{"formula": "XeF2/c-TaN(100), clean surface, distorted", "case": "coverage 0.65 per nm², reacted: split into Xe (on Ta) and 2 × F (on Ta), 2 Xe-F bonds opened", "xc": "rev-vdW-DF2", "remark": "the same calculation in r2SCAN+rVV10 missed its lab check; the thin slab distorts; the surface is metastable, as it has a lower form", "ΔE_ads, reactive, from the gas phase (exothermic < 0) [eV]": -8.23}
{"formula": "[CoCl2(H2O)4]⁺ + Cl⁻ ⇌ [CoCl3(H2O)3] + H2O in water", "xc": "ωB97M-V/SMD//B3LYP-D4 with no outer waters", "remark": "this method missed its lab check; the method's mean absolute error on like measurements is 8.1 log units; a closed shell was kept, though an open one is lower", "log10 K_assoc at T = 25 °C": 9.4, "standard Gibbs free energy change for the reaction at 25 °C [kJ mol⁻¹]": -53.4}
{"formula": "Hf0.75Zr0.25O2 (polar orthorhombic Pca2₁) doped with La on 12.5% of the cation sublattice and charge-balanced by vacancies on 3.12% of O sites", "case": "no applied stress, random alloy modelled by one Hf21Zr7La4O62 SQS, single-domain, axis convention: 1 the longest axis, 3 parallel to P on the fluorite-referenced branch", "xc": "r2SCAN meta-GGA", "remark": "not checked against measurements", "piezoelectric coefficient e31 [C/m²]": -2.07, "piezoelectric coefficient e32 [C/m²]": -1.53, "piezoelectric coefficient e15 [C/m²]": 0.14, "piezoelectric coefficient e24 [C/m²]": 0.52}
{"formula": "a-InGaZnO4 at a low density of 5.24 g/cm³", "case": "In atom (neighbours O at 2.12, 2.14, 2.16, 2.16, 2.25 and 2.33 Å; nearest metal Ga at 3.08 Å; 4.63 Å from the defect) at an O vacancy (charge +1; the missing O was bonded to 1 In, 1 Ga and 1 Zn; nearest metals Ga at 1.7 Å, In at 2.2 Å, Zn at 3.0 Å, Zn at 3.4 Å and Zn at 3.8 Å)", "xc": "r2SCAN meta-GGA", "remark": "not checked against measurements; a learned potential made the glass; this method's Ga and In couplings were 30 to 70% too small in two measured radicals; the isotropic part lacks core polarization; this form is never the stable one in HSE06", "a_iso(¹¹⁵In) [MHz]": -20.2, "smallest-magnitude principal value of the ¹¹⁵In hyperfine tensor [MHz]": -19.9, "principal ¹¹⁵In hyperfine coupling constant of intermediate magnitude [MHz]": -20.0, "A_max(¹¹⁵In) (hyperfine principal value of largest magnitude) [MHz]": -20.6}
{"formula": "bare Ru(0001)", "case": "reacted SiH3(NiPr2) (split into C6H14NSi (on Ru) and 3 × H (on Ru)), coverage 0.99 per nm²", "xc": "r2SCAN on r2SCAN+rVV10 geometries", "remark": "other products may be lower", "electron work function (EWF) with adsorbate [eV]": 4.10}
{"formula": "ferroelectric t-KNbO3(001) (P4mm) between (001)-oriented aluminum plates with no voltage across them", "case": "16 cation planes thick, ending in NbO2 below and KO above, fcc Al strained to fit the film, abrupt single-domain model, polarized toward the top interface, planes counted from the interface that the polarization points away from", "xc": "r2SCAN+rVV10", "remark": "not checked against measurements; an electrode reconstructed", "out-of-plane polar displacement of cations relative to anions in cation layer 13 [Å]": 0.02, "out-of-plane polar displacement of cations relative to anions in cation layer 14 [Å]": -0.02, "out-of-plane polar displacement of cations relative to anions in cation layer 15 [Å]": -0.02, "out-of-plane polar displacement of cations relative to anions in cation layer 16 [Å]": -0.29}
{"formula": "alpha-quartz SiO2", "sg": "P3221, no. 154", "case": "P_Si–Zr_Si pair, charge state +1", "xc": "r2SCAN meta-GGA", "Bader charge of one O atom 0.6 Å from the defect center [e]": -1.46, "Bader charge of one O atom 2.3 Å from the defect center [e]": -1.58, "O QTAIM charge (single atom, 2.6 Å from the defect centre, lower-valued of 2 site types there) [e]": -1.57, "net Bader charge of one oxygen atom located 2.6 Å from the center of the defect, for the higher-valued of 2 kinds of site there [e]": -1.42, "O QTAIM charge (single atom, 2.9 Å from the defect centre, lower-valued of 2 site types there) [e]": -1.58, "net Bader charge of one oxygen atom located 2.9 Å from the center of the defect, for the higher-valued of 2 kinds of site there [e]": -1.42}
{"formula": "aqueous cleavage of the Si-O bond of SiF2-O in the ring SiF2O(SiH2O)2 (a cluster model of strained SiO2) by acid hydrolysis with H3O⁺", "case": "microsolvated by 3 extra waters, 1 mol/L etchant, associative route", "xc": "ωB97M-V/C-PCM//B3LYP-D4", "remark": "this method missed its lab check; the change with temperature is unreliable; probably too high, as the hydronium must stay beside the bond", "log10 of the Eyring rate constant per bond (s⁻¹) at 80 °C and 1 M etchant": -0.7, "log10 of the Eyring rate constant per bond (s⁻¹) at 160 °C and 1 M etchant": 0.0}
{"formula": "wurtzite-type Al0.67Sc0.33N doped with titanium on 2.08% of the cation sites and carbon on 2.08% of the anion sites", "case": "zero stress, single Al31Sc16TiCN47 SQS, homogeneous polarization switching via the nonpolar h-BN-like phase", "xc": "DFT (PBEsol)", "remark": "the same calculation in r2SCAN+rVV10 missed its lab check; real films switch at far lower fields", "intrinsic coercive field from max. dE/dP along the path, forward switching [MV/cm]": 8.3, "intrinsic coercive field from max. dE/dP along the path, backward switching [MV/cm]": 7.9}
{"formula": "gaseous SiHBr3", "case": "name: tribromosilane", "xc": "ωB97M-V without VV10//ωB97X-D3(BJ)", "electric dipole moment [D]": 0.65, "mean static electronic polarizability volume α′ [Å³]": 13.2}
{"formula": "Si", "case": "C_Si–H_i pair, ground-state configuration in each charge state", "xc": "r2SCAN meta-GGA", "defect relaxation volume in charge state -1 at E_F = E_VBM [Å³]": -12.5, "relaxation volume (charge state -1, electron reservoir at the CBM) [Å³]": -9.7, "∂E^f/∂ε_biax, (001) plane, tensile ε > 0, q = -1, E_F = VBM [meV/%]": 96, "dE_f/dε for uniaxial stress ∥ [110] (ε > 0 in tension, q = -1, E_F = E_VBM, min. over orientations) [meV/%]": -27, "max ∂E_form/∂ε for [110] uniaxial stress, tension positive, maximum taken over orientations, charge state q = -1, ε_F = VBM [meV/%]": 117}
{"formula": "gas-phase reaction SnMe3(NEtMe) → SnMe3 + NEtMe", "xc": "a collision-limit estimate on ωB97M(2)//PBE0-D3(BJ)", "remark": "not checked against measurements", "upper bound on log10(k∞/s⁻¹) at 200 °C": -10.4, "upper bound on log10(k∞/s⁻¹) at 300 °C": -5.1, "upper bound on log10(k∞/s⁻¹) at 400 °C": -1.5}
{"formula": "Ti replacing Hf near the interface of an amorphous HfO2 layer on amorphous SiO2", "case": "layer: amorphous HfO2, distance from interface 2: 0.4 Å, bonded atoms: 7 O", "xc": "HISS", "remark": "one site in one model; shallow levels aren't counted; includes a wider rearrangement of the stack", "most stable defect charge state with the Fermi energy at the amorphous HfO2 valence-band edge [e]": 0.00, "most stable charge state when E_F lies at the CBM of a-HfO2 [e]": -4}
{"formula": "4H-SiC", "case": "N_i center, 4H polytype, charge +1, C1 but nearly Cs symmetry, local vibrational mode: the 2nd highest of 3, mostly of atoms other than the defect's N", "xc": "PBEsol at r2SCAN's lattice", "remark": "may lie within the host's longitudinal optical band", "harm. freq. [cm⁻¹]": 974}
{"formula": "Sr–Te pair (neutral atoms, isolated)", "case": "interaction energy as a fraction of the bare internuclear repulsion, lowest state identified", "xc": "scalar-relativistic r2SCAN", "remark": "not checked against measurements", "screening function φ(0.7 Å)": 0.0245, "screening function φ(0.8 Å)": 0.0169, "screening function φ(0.9 Å)": 0.0120, "screening function φ(1 Å)": 0.00879, "screening function φ(1.1 Å)": 0.00658, "screening function φ(1.2 Å)": 0.00497}
{"formula": "one Mg atom on free-standing monolayer h-BN with a four-atom hole (one N and its three neighbours) whose 6 rim atoms each carry one H", "xc": "r2SCAN+rVV10", "remark": "not checked against measurements", "trans-sheet penetration energy barrier measured from the as-landed position [eV]": 1.80}
{"formula": "vacancy-compensated Al-doped Pca2₁ HfO2 (Al on 12.5% of cation sites, vacancies on 3.12% of O sites) with the dopants filling adjacent cation planes normal to b in turn", "case": "stress-free Hf28Al4O62 supercell, uniform polarization switching through the Pbcm phase, oxygen passing through the cation planes", "xc": "DFT-LDA", "remark": "the same calculation in r2SCAN+rVV10 missed its lab check; real films switch at far lower fields", "intrinsic coercive field from max. dE/dP along the path, forward switching [MV/cm]": 17.7, "intrinsic coercive field from max. dE/dP along the path, backward switching [MV/cm]": 29.0}
{"formula": "a free-standing (101) film of 6 cation layers cut from tetragonal (P42/nmc) Hf0.5Zr0.5O2", "case": "indexed on a 3.6 × 3.6 × 5.2 Å cell, Hf and Zr in alternate planes, bare, doped with 1 Sr for Hf and 1 O vacancy per 45 Å² cell, dopants in the outermost cation layer", "xc": "LDA on r2SCAN+rVV10 geometries", "remark": "the same calculation in r2SCAN+rVV10 missed its lab check; the doped film is only metastable; the doped film is only metastable with the dopants in the middle", "segregation energy from the film's middle (negative if favorable) [eV per Sr]": -3.082}
{"formula": "CaCu2Si2", "sg": "I4/mmm, no. 139", "case": "relaxed using the r2SCAN functional", "xc": "DFT (PBEsol)", "ballistic conductance per unit area across the (001) plane [×10¹⁵ S/m²]": 0.692, "ballistic conductance per unit area across the (100) plane [×10¹⁵ S/m²]": 0.563, "ballistic conductance per unit area across the (110) plane [×10¹⁵ S/m²]": 0.559, "ballistic conductance per unit area across the (101) plane [×10¹⁵ S/m²]": 0.595, "ballistic conductance per unit area across the (111) plane [×10¹⁵ S/m²]": 0.574}
{"formula": "amorphous In-Ga-Zn oxide (In:Ga:Zn = 2:1:2)", "case": "Ga atom (bonded to 4 O; 3.61 Å from the defect) at interstitial H (charge -1; as H on metal; nearest metals Zn at 1.7 Å, In at 1.8 Å, In at 2.4 Å, In at 3.1 Å and Zn at 3.6 Å)", "xc": "LAK on r2SCAN geometries", "remark": "such values missed their lab check; a learned potential made the glass; usually not the lowest form at this charge", "gallium-71 quadrupolar coupling C_Q [MHz]": 21.4}
{"formula": "gaseous CoCl2(SMe2)", "case": "name: dichloro(dimethyl sulfide)cobalt", "xc": "binary-encounter-Bethe (BEB) theory on Hartree-Fock orbitals with an ωB97M-V threshold", "remark": "not checked against measurements; Hartree-Fock's electronic state may differ from DFT's", "total ionization cross section at an incident electron energy of 10 eV [Å²]": 0.0462, "total ionization cross section at an incident electron energy of 12 eV [Å²]": 0.388, "total ionization cross section at an incident electron energy of 15 eV [Å²]": 2.41, "total ionization cross section at an incident electron energy of 20 eV [Å²]": 6.27, "total ionization cross section at an incident electron energy of 30 eV [Å²]": 11.9, "total ionization cross section at an incident electron energy of 50 eV [Å²]": 16.6}
{"formula": "the first intermediate in the aqueous cleavage of the Si-O bond of Si(OSiH3)(OH)F-OSiH3 (a cluster model of SiO2) by water (helped by H3PO4)", "case": "3 further explicit waters, etchant at 1 mol/L, associative path; at this point: adduct", "xc": "B3LYP-D4/C-PCM", "Si-O bond distance (bond to the leaving group) [Å]": 1.649}
{"formula": "zb-Al0.83Sc0.17N:Lu with Lu on 2.08% of cation sites", "case": "cell and ions relaxed to zero stress, single Al39Sc8LuN48 SQS cell", "xc": "HSE06 on r2SCAN+rVV10 geometries", "remark": "not checked against measurements", "ΔE relative to wurtzite [meV per formula unit]": 80.4}
{"formula": "H–C pair (neutral atoms, isolated)", "case": "different orbitals for different spins, lowest state found", "xc": "scalar-relativistic LDA", "remark": "unlike r2SCAN's", "N↑ − N↓ at 0.6 Å separation": 1, "N↑ − N↓ at 0.7 Å separation": 1, "N↑ − N↓ at 0.8 Å separation": 1}
{"formula": "hydroxylated monoclinic HfO2(-111) surface (2.3 terminal OH/nm², 2.3 bridging OH/nm²)", "case": "N atom (bonded to H and 2 C) of intact adsorbed imidazole, areal coverage of 0.76 per square nanometer", "xc": "r2SCAN ΔSCF on r2SCAN+rVV10 geometries", "remark": "not checked against measurements", "core-level N 1s binding-energy shift (relative to N bonded to H and 2 C in gaseous imidazole) [eV]": 0.35, "initial-state part of the N 1s shift (relative to N bonded to H and 2 C in gaseous imidazole) [eV]": 1.52, "final-state (screening) part of the N 1s shift (relative to N bonded to H and 2 C in gaseous imidazole) [eV]": -1.17}
{"formula": "AlMe2Cl adsorbed on Ge(100)-(2×1), with one SH and one H on each dimer, and every SH on the same side of the row", "case": "coverage 0.78 × 10¹⁴ cm⁻², molecular state", "xc": "rev-vdW-DF2//r2SCAN+rVV10", "remark": "not checked against measurements", "adsorption energy with respect to 1/2 (AlMe2Cl)2(g) [eV]": -0.29}
{"formula": "loss of one F atom from adsorbed CF3 to the Co(0001) surface, leaving CF2* and F*", "xc": "r2SCAN+rVV10//rev-vdW-DF2", "remark": "not checked against measurements", "surface reaction energy ΔE, each adsorbate in its own cell [eV]": -0.90}
{"formula": "gas-phase reaction MoO2Cl2 + NH3 → MoO2Cl(NH2) + HCl", "xc": "CCSD(T)//PBE0-D3(BJ)", "remark": "not checked against measurements", "ΔH_298K for the reaction [kJ mol⁻¹]": 40.1}
{"formula": "amorphous 5:1:6 indium-gallium-zinc oxide", "case": "O atom (of a hydroxyl; neighbours Zn at 1.94 Å (which has 4 O), Zn at 2.22 Å (5 O), In at 2.26 Å (6 O); H at 0.991 Å; 0.99 Å from the defect) at interstitial H (charge +1; as a hydroxyl; nearest metals Zn at 2.2 Å, Zn at 2.3 Å, Zn at 2.4 Å, In at 2.8 Å and In at 2.9 Å)", "xc": "HSE06 ΔSCF on r2SCAN geometries", "remark": "a learned potential made the glass; without the cell's charged background, about 0.2 eV higher per unit of positive charge", "ΔBE(O 1s) relative to the O mean in the defect-free film [eV]": 1.34}
{"formula": "amorphous Si3N4 with 4.3 NH2 and 4.3 NH per nm²", "case": "reaction N-H* + Ru(dmpd)2 → N-Ru(dmpd)* + Hdmpd (Ru(dmpd)2 = bis(2,4-dimethylpentadienyl)ruthenium), 1.16 nm² cell, gas at 10 Pa", "xc": "transition-state theory on HSE06-D3(BJ)//r2SCAN+rVV10", "remark": "not checked against measurements; its edge-sharing tetrahedra may be unusually reactive; one patch of a glass that a learned potential made; the slab has a lower form", "E_A (Arrhenius) for volatile product desorption at 250 °C [eV]": 1.20, "base-10 logarithm of the product desorption rate constant in s⁻¹ at 250 °C": 8.7}
{"formula": "elementary step CH3CNHCH2* → CH3CNCH2* + H* at the Ni/Si-terminated (111) surface of NiSi", "xc": "r2SCAN+rVV10//rev-vdW-DF2", "remark": "the same calculation in rev-vdW-DF2 missed its lab check", "transition-state energy relative to the adsorbed reactant [eV]": 1.03}
{"formula": "polar orthorhombic ZrO2", "case": "Si_Zr center", "xc": "HSE06 hybrid DFT", "remark": "this charge state isn't settled", "minimum Si–O interatomic distance in charge state +4 [Å]": 1.70, "Si dopant offset from the lattice site at q = +4 [Å]": 0.73, "minimum Si–O interatomic distance in charge state +2 [Å]": 1.67, "Si dopant offset from the lattice site at q = +2 [Å]": 0.24, "minimum Si–O interatomic distance in charge state 0 [Å]": 1.74, "Si dopant offset from the lattice site at q = 0 [Å]": 0.27}